Within DFT-r2SCAN, Y2Hf2NbN6 [C2/m] is found to have a mass per unit volume of 8.03 g cm⁻³, a signed distance to the hull of all other phases (positive above) of 75 meV atom⁻¹, an E_coh of 6.83 eV per atom and a density of states at the Fermi energy of 0.18 per eV per atom. Within DFT-r2SCAN, Fe5Co4 [I4/mmm] is found to have a mass per unit volume of 8.29 g cm⁻³, a signed distance to the hull of all other phases (positive above) of 6 meV atom⁻¹, an E_coh of 4.89 eV per atom and a density of states at the Fermi energy of 0.33 per eV per atom. Within r2SCANh, Ag8ReP7N16 [P-4] is found to have a mass per unit volume of 6.79 g cm⁻³. Within DFT-r2SCAN, Na2V6C11 [Fmmm] is found to have a mass per unit volume of 3.85 g cm⁻³, a signed distance to the hull of all other phases (positive above) of 116 meV atom⁻¹, an E_coh of 6.26 eV per atom and a density of states at the Fermi energy of 0.43 per eV per atom. Within DFT-r2SCAN, Nb3Ni8Pd [I4/mmm] is found to have a mass per unit volume of 9.50 g cm⁻³, a signed distance to the hull of all other phases (positive above) of 39 meV atom⁻¹, an E_coh of 5.31 eV per atom and a density of states at the Fermi energy of 0.40 per eV per atom. Zr3O [P63cm] (no spin) was studied in DFT-r2SCAN, where its mass per unit volume equals 6.71 g cm⁻³, its E_coh equals 6.48 eV per atom and its density of states at the Fermi energy equals 0.346 per eV per atom. Within DFT-r2SCAN, Y4Ir2N [Fd-3m] is found to have a mass per unit volume of 9.06 g cm⁻³, a signed distance to the hull of all other phases (positive above) of 127 meV atom⁻¹, an E_coh of 6.11 eV per atom and a density of states at the Fermi energy of 0.65 per eV per atom. Within DFT-r2SCAN, Hf3Zn2N [Fd-3m] is found to have a mass per unit volume of 10.74 g cm⁻³, a signed distance to the hull of all other phases (positive above) of 308 meV atom⁻¹, an E_coh of 5.03 eV per atom and a density of states at the Fermi energy of 0.69 per eV per atom. Rb3Mg2BrCl6 [I4/mmm] was studied in r2SCAN+rVV10, where its mass per unit volume equals 3.03 g cm⁻³, its signed distance to the hull of all other phases (positive above) equals 12 meV atom⁻¹ and its E_coh equals 3.53 eV per atom. Within DFT-HSE06, Li10Mg(PO4)4 [Pm] is found to have a mass per unit volume of 2.51 g cm⁻³ and a signed distance to the hull of all other phases (positive above) of 36 meV atom⁻¹. Sr4HfGe3O12 [Im-3m] was studied in DFT-r2SCAN, where its mass per unit volume equals 6.67 g cm⁻³ and its E_coh equals 5.71 eV per atom. tantalum monophosphide [P63/mmc] was studied in DFT-r2SCAN, where its mass per unit volume equals 11.22 g cm⁻³, its signed distance to the hull of all other phases (positive above) equals 104 meV atom⁻¹, its E_coh equals 6.59 eV per atom and its density of states at the Fermi energy equals 0.40 per eV per atom. Measurements on TaP (tetragonal, I41md) find a density of 11.15 g/cm³. Ce15Cu2O32 [I4/mmm] was studied in r2SCAN+U, where its mass per unit volume equals 7.03 g cm⁻³ and its signed distance to the hull of all other phases (positive above) equals 28 meV atom⁻¹. Within r2SCAN+rVV10, aluminum orthoarsenate [I41md] is found to have a mass per unit volume of 5.15 g cm⁻³, a signed distance to the hull of all other phases (positive above) of 12 meV atom⁻¹ and an E_coh of 5.26 eV per atom. Measurements on AlAsO4 (trigonal, P3121) find a density of 3.36 g/cm³ (293 K, X-ray density). Pm2O3 [C2/m] was studied in DFT-r2SCAN, where its mass per unit volume equals 7.34 g cm⁻³ and its signed distance to the hull of all other phases (positive above) equals 11 meV atom⁻¹. Measurements on it find a density of 7.48 g/cm³ (B-form (monoclinic)). Within DFT-r2SCAN, Sr2AgSF3 [P4/nmm] is found to have a mass per unit volume of 4.99 g cm⁻³, a signed distance to the hull of all other phases (positive above) of 1 meV atom⁻¹ and an E_coh of 4.83 eV per atom. SrMn4(PO4)6 [R-3] was studied in r2SCAN+U, where its mass per unit volume equals 3.54 g cm⁻³ and its signed distance to the hull of all other phases (positive above) equals 24 meV atom⁻¹. Within DFT-r2SCAN, YAgO2 [R-3m] is found to have a mass per unit volume of 5.76 g cm⁻³, a signed distance to the hull of all other phases (positive above) of -6 meV atom⁻¹ and an E_coh of 5.64 eV per atom. Within DFT-r2SCAN, TiRe4Si [Cmmm] is found to have a mass per unit volume of 16.07 g cm⁻³, an E_coh of 6.98 eV per atom and a density of states at the Fermi energy of 0.26 per eV per atom. CaFeSnSb2(PO4)6 [R3] was studied in r2SCAN+U, where its mass per unit volume equals 3.77 g cm⁻³ and its signed distance to the hull of all other phases (positive above) equals 17 meV atom⁻¹. Ba2Nd2Zn2H [I-4] was studied in r2SCAN+rVV10, where its mass per unit volume equals 5.59 g cm⁻³, its signed distance to the hull of all other phases (positive above) equals 77 meV atom⁻¹ and its density of states at the Fermi energy equals 0.73 per eV per atom. Within DFT-r2SCAN, thorium(IV) silicate [I41/a] is found to have a mass per unit volume of 7.45 g cm⁻³, a signed distance to the hull of all other phases (positive above) of 44 meV atom⁻¹ and an E_coh of 7.24 eV per atom. Experiment gives ThSiO4 (tetragonal, I41/amd) a density of 6.7 g/cm³ (298 K). Within DFT-r2SCAN, Lu8Al4C9 [P2/m] is found to have a mass per unit volume of 8.81 g cm⁻³, a signed distance to the hull of all other phases (positive above) of 43 meV atom⁻¹, an E_coh of 6.08 eV per atom and a density of states at the Fermi energy of 0.31 per eV per atom. Within DFT-r2SCAN, TiZnAl2 [P4/mmm] is found to have a mass per unit volume of 4.62 g cm⁻³, a signed distance to the hull of all other phases (positive above) of -13 meV atom⁻¹, an E_coh of 3.76 eV per atom and a density of states at the Fermi energy of 0.30 per eV per atom. Within DFT-r2SCAN, LaMn3Ti4O12 [Im-3] is found to have a mass per unit volume of 5.28 g cm⁻³, a signed distance to the hull of all other phases (positive above) of 30 meV atom⁻¹, an E_coh of 6.31 eV per atom and a density of states at the Fermi energy of 0.23 per eV per atom. Nb18N19 [P-4m2] was studied in DFT-r2SCAN, where its mass per unit volume equals 8.08 g cm⁻³, its signed distance to the hull of all other phases (positive above) equals 33 meV atom⁻¹, its E_coh equals 6.88 eV per atom and its density of states at the Fermi energy equals 0.16 per eV per atom. Within DFT-r2SCAN, Be2SnGe2As2Te [P-4m2] is found to have a mass per unit volume of 5.12 g cm⁻³, a signed distance to the hull of all other phases (positive above) of 77 meV atom⁻¹ and an E_coh of 3.49 eV per atom. Within DFT-r2SCAN, Sc2NCl [P63/mmc] is found to have a mass per unit volume of 3.92 g cm⁻³, a signed distance to the hull of all other phases (positive above) of 95 meV atom⁻¹, an E_coh of 5.40 eV per atom and a density of states at the Fermi energy of 0.23 per eV per atom. Lu3BiS6 [P21/m] was studied in r2SCAN+rVV10, where its mass per unit volume equals 6.15 g cm⁻³, its signed distance to the hull of all other phases (positive above) equals 101 meV atom⁻¹ and its E_coh equals 5.24 eV per atom. Within DFT-r2SCAN, Sr2La6O9 [R-3m] is found to have a mass per unit volume of 5.95 g cm⁻³, a signed distance to the hull of all other phases (positive above) of 95 meV atom⁻¹, an E_coh of 6.26 eV per atom and a density of states at the Fermi energy of 0.21 per eV per atom. Within DFT-r2SCAN, Heusler Ru2HfSn is found to have a mass per unit volume of 12.63 g cm⁻³, a signed distance to the hull of all other phases (positive above) of -153 meV atom⁻¹ and an E_coh of 6.24 eV per atom. Cd4TeS3 [R3m] was studied in r2SCAN+rVV10, where its mass per unit volume equals 5.14 g cm⁻³, its signed distance to the hull of all other phases (positive above) equals 39 meV atom⁻¹ and its E_coh equals 2.81 eV per atom.